Simulation summary

crystal & system & method & zero-point vibrational energy (ZPVE) [eV] \\
\hline
gaseous Rh(NH2)3⁺ & doublet, cation of: triamidorhodium & ωB97X-D3(BJ) & 2.149 \\